DFT results

amorphous In-Zn oxide (In:Zn = 1:1), In atom (bonded to 6 O; 3.55 Å from the defect) at an O vacancy holding two H (charge 0; as two H on metals; the missing O was bonded to 2 In and 2 Zn; nearest metals Zn at 2.0 Å, In at 2.1 Å, Zn at 2.5 Å, In at 2.7 Å and In at 3.4 Å); r2SCAN meta-GGA (remark: such values missed their lab check, which had only other elements; a learned potential made the glass; the structure isn't a minimum in HSE06); C_Q (e²qQ/h) of ¹¹⁵In -105 MHz; quadrupolar asymmetry parameter ηQ 0.27
non-crystalline In–Ga–Zn oxide with [In]:[Ga]:[Zn] = 3:1:1, In atom (bonded to 4 O; to 5 O without the defect; 2.24 Å from the defect) at an O vacancy (charge 0; the missing O was bonded to 2 In and 1 Ga; nearest metals In at 1.6 Å, Ga at 1.7 Å, In at 2.2 Å, In at 3.1 Å and Zn at 3.5 Å); r2SCAN meta-GGA (remark: such values missed their lab check, which had only other elements; a learned potential made the glass); C_Q (e²qQ/h) of ¹¹⁵In 282 MHz; quadrupolar asymmetry parameter ηQ 0.59
In-Zn-O in the amorphous phase (In:Zn at. ratio 5:1), In atom (bonded to 5 O; 2.32 Å from the defect) at an O vacancy holding two H (charge +2; as one H on metal and a hydroxyl; the missing O was bonded to 3 In; nearest metals In at 2.0 Å, In at 2.1 Å, In at 2.3 Å, Zn at 3.4 Å and In at 3.6 Å); HSE06 on r2SCAN geometries (remark: such values missed their lab check, which had only other elements; a learned potential made the glass); C_Q (e²qQ/h) of ¹¹⁵In 406 MHz
In-Zn-O in the amorphous phase (In:Zn at. ratio 2:1), In atom (bonded to 5 O; 2.71 Å from the defect) at interstitial H (charge -1; as H on metal; nearest metals Zn at 1.6 Å, Zn at 2.4 Å, In at 2.7 Å, In at 3.3 Å and In at 3.4 Å); r2SCAN meta-GGA (remark: such values missed their lab check, which had only other elements; a learned potential made the glass; usually not the lowest form at this charge; the sign means little, as η is near 1); C_Q (e²qQ/h) of ¹¹⁵In 223 MHz; quadrupolar asymmetry parameter ηQ 0.92
In-Ga-O in the amorphous phase (In:Ga at. ratio 2:1), In atom (bonded to 5 O; 2.32 Å from the defect) at an O vacancy with one H 4.3 Å away (charge -1; as H on metal; the missing O was bonded to 2 In and 1 Ga; the metals nearest to the vacant site are In at 1.8 Å, In at 2.0 Å, In at 2.2 Å, In at 2.3 Å and In at 3.8 Å); r2SCAN meta-GGA (remark: such values missed their lab check, which had only other elements; a learned potential made the glass; it may ionize in a larger cell; metals trap two of the electrons, and in HSE06 such forms are almost never as stable as charge +1); C_Q (e²qQ/h) of ¹¹⁵In 195 MHz; quadrupolar asymmetry parameter ηQ 0.73
non-crystalline In–Ga–Zn oxide with [In]:[Ga]:[Zn] = 3:2:1, In atom (with a share of the trapped electrons; neighbours O at 2.16, 2.19, 2.26 and 2.38 Å; nearest metal In at 3.12 Å; 3.23 Å from the defect) at interstitial H (charge -1; as a hydroxyl; nearest metals Ga at 2.5 Å, In at 2.6 Å, Zn at 2.6 Å, Zn at 3.0 Å and In at 3.1 Å); LAK on r2SCAN geometries (remark: such values missed their lab check, which had only other elements; a learned potential made the glass; it may ionize in a larger cell; metals trap two of the electrons, and in HSE06 such forms are almost never as stable as charge +1; includes a lasting rearrangement of the glass); C_Q (e²qQ/h) of ¹¹⁵In 226 MHz; quadrupolar asymmetry parameter ηQ 0.68
In-Zn-O in the amorphous phase (In:Zn at. ratio 1:2), In atom (bonded to 5 O; 3.90 Å from the defect) at an O vacancy holding one H (charge +1; as H on metal; the missing O was bonded to 3 In and 2 Zn; nearest metals Zn at 1.9 Å, In at 2.1 Å, In at 2.5 Å, In at 2.7 Å and Zn at 2.7 Å); r2SCAN meta-GGA (remark: such values missed their lab check, which had only other elements; a learned potential made the glass); C_Q (e²qQ/h) of ¹¹⁵In 147 MHz; quadrupolar asymmetry parameter ηQ 0.62
In-Ga-O in the amorphous phase (In:Ga at. ratio 3:1), In atom (bonded to 6 O; 3.51 Å from the defect) at an O vacancy holding two H (charge 0; as two H on metals; the missing O was bonded to 2 In and 2 Ga; nearest metals Ga at 1.8 Å, In at 2.3 Å, Ga at 2.5 Å, In at 2.6 Å and Ga at 3.5 Å); HSE06 on r2SCAN geometries (remark: such values missed their lab check, which had only other elements; a learned potential made the glass); C_Q (e²qQ/h) of ¹¹⁵In -86 MHz
non-crystalline In–Ga–Zn oxide with [In]:[Ga]:[Zn] = 4:1:1, In atom (bonded to 5 O; 3.99 Å from the defect) at an O vacancy (charge 0; the missing O was bonded to 4 In; nearest metals In at 1.9 Å, In at 2.2 Å, In at 2.3 Å, In at 2.7 Å and In at 3.9 Å); HSE06 on r2SCAN geometries (remark: such values missed their lab check, which had only other elements; a learned potential made the glass); C_Q (e²qQ/h) of ¹¹⁵In 262 MHz
amorphous In2O3, In atom (bonded to 6 O; 3.46 Å from the defect) at an O vacancy (charge +2; the missing O was bonded to 4 In; nearest metals In at 2.1 Å, In at 2.1 Å, In at 2.6 Å, In at 3.0 Å and In at 3.5 Å); r2SCAN meta-GGA (remark: such values missed their lab check, which had only other elements; a learned potential made the glass); C_Q (e²qQ/h) of ¹¹⁵In 331 MHz; quadrupolar asymmetry parameter ηQ 0.25
amorphous In-Ga-Zn oxide (In:Ga:Zn = 10:1:1), In atom (bonded to 5 O; to 6 O without the defect; 2.48 Å from the defect) at an O vacancy (charge 0; the missing O was bonded to 4 In; nearest metals In at 1.7 Å, In at 2.0 Å, In at 2.5 Å, In at 2.9 Å and Zn at 3.7 Å); LAK on r2SCAN geometries (remark: such values missed their lab check, which had only other elements; a learned potential made the glass); C_Q (e²qQ/h) of ¹¹⁵In 311 MHz
In-Ga-O in the amorphous phase (In:Ga at. ratio 1:1), In atom (bonded to 5 O at 2.06 to 2.20 Å), pristine, quenched model 8; HSE06 on r2SCAN geometries (remark: such values missed their lab check, which had only other elements; a learned potential made the glass; the sign means little, as η is near 1); C_Q (e²qQ/h) of ¹¹⁵In -160 MHz